S substituting for Ti at the coincidence interface of C54 TiSi2(001) with two sheets of graphene, one solute atom per 0.59 nm², matched at 1:4 surface cells, rotated by 0.1°, graphene strained by -2.8% and -3.4%, with a the shortest axis and c the longest
functional: rev-vdW-DF2
remark: the same calculation in r2SCAN missed its lab check; an idealized interface, with no sites tried inside the graphene
Rice-Wang change in the work of separation per solute atom (negative if embrittling) (solute on the TiSi2 fracture surface): -1.25 eV

gas-phase dissociative electron attachment e⁻ + Me2NNH2 → CH3N(CH2)NH2 + H⁻, parent molecule: 1,1-dimethylhydrazine
functional: PBE0-D3(BJ)//ωB97X-D3(BJ)
remark: not checked against measurements
thermochemical threshold energy at 0 K: 3.18 eV